Computed values

Crystal & Space group & Case & Theory & Remark & Result \\
\hline
ZrTiO4 & Pmc21 & - & PBEsol & doubtful: two programs disagree under PBEsol & extinction coefficient at 193 nm 1.214 \\
monoclinic SrY$_{2}$F$_{8}$ & C2/m & - & HSE06+BSE & - & extinction coefficient at 193 nm 0.000 \\
rhombohedral Sr$_{3}$Ta$_{2}$O$_{8}$ & R-3m & - & HSE06 & doubtful: two programs disagree under PBEsol & extinction coefficient at 193 nm 0.039 \\
NaCuTiF6 & P312 & - & r²SCAN & doubtful: two programs disagree under PBEsol & extinction coefficient at 193 nm 0.616 \\
monoclinic ZrMoWO$_{8}$ & Cc & - & r²SCAN & doubtful: two programs disagree under PBEsol & extinction coefficient at 193 nm 1.306 \\
ZrTi3O8 & Pm & - & PBEsol & doubtful: two programs disagree under PBEsol & extinction coefficient at 193 nm 1.136 \\
tetragonal ordered SrHf$_{0.5}$Zr$_{0.5}$O$_{3}$ & P4/m & - & PBEsol & - & extinction coefficient at 193 nm 1.083; long-wavelength refractive index (mean over directions) 2.136; birefringence (extraordinary less ordinary index) 0.018 \\
tetragonal ordered MgS$_{0.75}$Te$_{0.125}$Se$_{0.125}$ & I-42m & - & PBEsol & - & extinction coefficient at 193 nm 1.698; long-wavelength refractive index (mean over directions) 2.110; birefringence (extraordinary less ordinary index) 0.001 \\
monoclinic SrTi$_{3}$O$_{7}$ & P2$_{1}$/m & - & r²SCAN & doubtful: two programs disagree under PBEsol & extinction coefficient at 193 nm 0.998 \\
monoclinic ordered InGaTe$_{1.5}$S$_{1.5}$ & Cm & - & LDA & doubtful & extinction coefficient at 193 nm 2.334 \\
tetragonal Sc$_{2}$VAsO$_{8}$ & I-4m2 & - & PBEsol & doubtful: two programs disagree under PBEsol & extinction coefficient at 193 nm 1.485 \\
monoclinic ZnTa$_{2}$O$_{6}$ (zinc tantalate) & C2 & - & PBEsol & - & extinction coefficient at 193 nm 1.500; long-wavelength refractive index (mean over directions) 2.139 \\
InTaO4 & I41md & - & r²SCAN & doubtful: two programs disagree under PBEsol & extinction coefficient at 193 nm 1.372 \\
β-MgMoO4 & C2/m & - & PBEsol & doubtful: two programs disagree under PBEsol & extinction coefficient at 193 nm 0.906 \\
graphite (carbon) & P6$_{3}$/mmc & $\mathrm{Co_{C}}$ center (site 1 of 2), 3.57% Co & rev-vdW-DF2 & doubtful & extinction coefficient at 193 nm 0.764 \\
InGaTe3 & Cmc21 & - & HSE06+D3(BJ) & doubtful & extinction coefficient at 193 nm 2.424 \\
Cd2Hg2Mg3Zn3Se10 & Pm & - & HSE06 & doubtful & extinction coefficient at 193 nm 2.002 \\
In2CrO6 & I-42m & - & r²SCAN & doubtful: two programs disagree under PBEsol & extinction coefficient at 193 nm 0.920 \\
rhombohedral ordered IrAsTe$_{0.25}$Se$_{0.75}$ & R3 & - & HLE16 & - & extinction coefficient at 193 nm 1.970; long-wavelength refractive index (mean over directions) 4.466 \\
Sc3Ga5N8 & I-4m2 & - & PBEsol & - & extinction coefficient at 193 nm 2.090; long-wavelength refractive index (mean over directions) 2.554; birefringence (extraordinary less ordinary index) 0.009 \\